DFT-r2SCAN gives an I-on-Te substitution (next to 3 Ge and 3 Sb) in GeBi$_2$Sb$_2$Te$_7$ (P$\bar{3}$m1) (1 out of 21) (remark: doubtful: it includes the strain energy of another functional's geometry) a substitution energy of 0.14 eV.
PET-MAD-S 1.6 (machine-learned potential) gives a S-on-N substitution in rock-salt hafnium(III) nitride (Fm$\bar{3}$m) (1 out of 16) a substitution energy of 2.56 eV.
PET-OMAD-S (machine-learned potential) predicts that a Ge-on-Al substitution in NaAlSi (P4/nmm) (1 out of 8) has a substitution energy of 0.61 eV.
DFT-PBE predicts that a Ga-on-Si substitution (site 1 of 3) in Si$_3$GeO$_8$ (P1) (1 out of 6) has a substitution energy of 5.56 eV.
vdW-DF-C09 predicts that a P-on-S substitution (site 3 of 5) in Ta$_2$Mo$_2$S$_5$Te$_3$ (Cm) (1 out of 10) (remark: doubtful: it includes the strain energy of another functional's geometry) has a substitution energy of 2.26 eV.
DFT (LDA) predicts that Ga substituting for Ge (site 2 of 2) in Zr3Ge3N8 (C2) (1 in 6) (remark: doubtful: it includes the strain energy of another functional's geometry) has a substitution energy of 0.74 eV.
PBE+D3(BJ) gives an As-on-S substitution (site 3 of 3) in Mo$_2$S$_3$Se (P3m1) (1 out of 12) a substitution energy of 1.85 eV.
DFT-PBE predicts that a Ga-on-Hg substitution in CdHg$_2$Te$_3$ (C2) (1 out of 8) has a substitution energy of 0.28 eV.
PET-OMat-S+D3(BJ) (machine-learned potential) predicts that a Cd-on-Al substitution in InGa$_2$AlO$_6$ (R3) (1 out of 4) has a substitution energy of 6.52 eV.
WC predicts that Co substituting for Si (next to 1 Si and 3 Sn) in SiSn (P3m1) (1 in 12) (remark: doubtful: it includes the strain energy of another functional's geometry) has a substitution energy of 1.41 eV.
PET-MAD-S 1.6 (machine-learned potential) predicts that an In-on-Ge substitution in ThGeSe (I4/mmm) (1 out of 10) has a substitution energy of 0.82 eV.
DFT (LDA) predicts that an In-on-Tl substitution in Mo$_3$TlTe$_3$ (P6$_3$/m) (1 out of 4) (remark: doubtful: it includes the strain energy of another functional's geometry) has a substitution energy of 0.27 eV.
PBE+D3(BJ) predicts that a Si-on-Al substitution (site 1 of 3) in GaAl$_3$O$_6$ (R3) (1 out of 12) (remark: doubtful: it includes the strain energy of another functional's geometry) has a substitution energy of 4.08 eV.
DFT-r2SCAN gives Sb substituting for Ta in ZrTaNb2N4 (P3m1) (1 in 4) (remark: doubtful: it includes the strain energy of another functional's geometry) a substitution energy of 6.60 eV.
DFT-PBE gives S substituting for N (next to 2 Hf and 4 Ti) in HfTiN2 (Pmmm) (under +0.5% of biaxial strain in the (100) plane ({110} on the underlying cubic axes), 1 in 16) (remark: doubtful: it includes the strain energy of another functional's geometry) a substitution energy of 2.61 eV.
DFT-PBEsol predicts that an Au-on-Ni substitution (site 2 of 3) in Ni$_3$Cu$_3$Al$_2$ (P$\bar{4}$m2) (1 out of 12) has a substitution energy of 0.53 eV.